Computed values

As measured, CdGa2S4 (I-4) has a density of 4.03 g/cm³ (defect chalcopyrite). According to DFT-PBEsol, defect chalcopyrite CdGa2S4 has a crystal density of 4.06 g cm⁻³.
At the DFT (r2SCAN) level, Ba2YAlPo5 in Cmc21 shows a computed minimum direct band gap of 0.99 eV.
According to DFT (r2SCAN), Pd5As in C2/m has a net spin moment of 0.00 μB per atom.
At the DFT-PBEsol level, MOS stack (gate TiC, dielectric 2.1 nm HfO2, IL 0.5 nm SiO2) with 3 of the O-plane sites and 4 of the contact-plane sites unoccupied shows a W_sep of 9.09 J m⁻².
According to r2SCAN+rVV10, GaZrSe in P4/nmm has a crystal density of 6.93 g cm⁻³, a cohesion energy of 5.01 eV per atom and a density of states at the Fermi level of 0.489 per eV per atom.
According to the study of doping limits (r2SCAN, against HSE06's band edges), InGa3N4 in P63mc has a p-type Fermi-level pinning energy above the valence-band maximum of 0.04 eV, an n-type doping limit below the CBM of -1.52 eV and a larger of the n-type and p-type doping limits of 0.04 eV.
At the VASP (mBJ) level, a 1.6-micrometre layer of GeSi containing 1 × 10¹⁵ dopant atoms per cubic centimetre (remark: an upper limit) shows a log10 of the tunneling current at the breakdown voltage of -20 A/cm².
At the DFT (r2SCAN) level, TiGeAs in P4/nmm shows an enthalpy of formation of -0.58 eV per atom.
According to hybrid DFT (HSE06), BeSiAs2 in Pmc21 has a computed E_gap of 1.23 eV.
At the r2SCAN+rVV10 level, Cs2Zn5O6 (001) in F222 (a different cut) (remark: may be polar) shows a surface energy σ of 0.99 J m⁻².
According to DFT (r2SCAN), Hf2Hg2O in P-3m1 has an enthalpy of formation of -0.98 eV per atom.
At the DFT-PBE level, BaNi2P2 in I4/mmm shows a net spin moment of 0.00 μB per atom.